DFT results

When Pb substituting for Al in Ba2Mg3Al in R-3m (1 in 4) is calculated with SG4, the mean density of states in a window of roughly ±0.4 eV centred on E<sub>F</sub> is 0.782 states/eV per atom.
We ran DFT-LDA on AgCuAl<sub>6</sub> in Fm-3m (remark: doubtful) and found that its mean density of states in a window of roughly ±0.4 eV centred on E<sub>F</sub> is 0.383 states/eV per atom.
When the V<sub>5</sub>Pt<sub>4</sub>Ni (101) surface in P4/mmm (10.5 Å thick) is calculated with BEEF-vdW, the workfunction is 4.6 eV.
We ran r²SCAN on a neutral Ir vacancy (site 1 of 3) in Ti6WIr5 in Cmmm (36-atom cell, from the pure elements) and found that its energy of formation is 2.1 eV.
When FePt<sub>4</sub>Pd<sub>4</sub> in I4/mmm is calculated with vdW-DF-cx (remark: doubtful: it includes the strain energy of another functional's geometry), the enthalpy of formation is -0.1 eV/atom.
We ran r²SCAN on Zr<sub>3</sub>NbAl<sub>2</sub>C<sub>2</sub> in P3m1 and found that its length of lattice vector a is 3.258 angstrom, its c lattice constant is 14.43 angstrom, its density is 5.566 g/cm³, its nearest-neighbor distance averaged over all atoms is 2.439 angstrom and its minimum distance between any two atoms is 2.221 angstrom.
We ran r²SCAN on the Ti<sub>3</sub>GaN (100) surface in P4/mbm (14.1 Å thick) and found that its nearest-neighbor distance averaged over all atoms is 2.151 angstrom, its extent of the slab's atomic coordinates along the surface normal is 13.27 angstrom and its minimum distance between any two atoms is 1.866 angstrom.
When Fe<sub>5</sub>Co<sub>3</sub>B<sub>8</sub> in Pmm2 is calculated with BEEF-vdW, the mean density of states in a window of roughly ±0.4 eV centred on E<sub>F</sub> is 0.685 states/eV per atom, the spin polarization near E<sub>F</sub> is -30.89 % and the highest spin magnetic moment among all atomic sites is 1.271 Bohr magnetons.
When neutral N<sub>i</sub> in TaW<sub>2</sub> in I4/mmm (W-rich environment, 27 atoms per supercell) is calculated with r²SCAN, the energy of formation is -1.2 eV.
We ran PET-OMat-S (machine-learned potential) on Cd<sub>Ga</sub> in BaSbGaS<sub>4</sub> in P2<sub>1</sub>/m (1 out of 4) and found that its substitution energy is 1.7 eV.
We ran r²SCAN on ordered CdSe<sub>0.5</sub>Te<sub>0.5</sub> in P-4m2 and found that its calculated largest spacing between adjacent energy levels near the Fermi level is 0.915 eV and its calculated electronic gap between occupied and empty levels is 0.915 eV.
When N substituting for S in Ba2Se3S in P1 (25% N) is calculated with HSE, the length of lattice vector a is 4.940 angstrom, the b lattice parameter is 5.362 angstrom, the c lattice constant is 8.570 angstrom, the average distance from the dopant site to its nearest neighbor is 1.825 angstrom and the ΔV<sub>atom</sub>/V<sub>atom</sub> is -1.012 %.
When the CsHO (100) surface in Pnma (4.4 Å thick) is calculated with DFT-LDA, the IP is 3.9 eV.
When Bi<sub>As</sub> (site 1 of 2) in MgHfAs<sub>2</sub> in R3m (1 out of 32) is calculated with r²SCAN, the mean density of states in a window of roughly ±0.4 eV centred on E<sub>F</sub> is 0.207 states/eV per atom.
We ran GGA-PBEsol on the YSc<sub>5</sub>S<sub>6</sub> (010) surface in C2/m (16.5 Å thick) and found that its surface energy σ is 1.1 J/m^2.
We ran r²SCAN on neutral Vac<sub>Al</sub> in V<sub>3</sub>Al in Cmmm (supercell of 36 atoms) and found that its mean radial displacement of the defect's first coordination shell (positive outward) is -0.135 angstrom and its displacement d<sub>max</sub> of the most displaced host atom is 0.179 angstrom.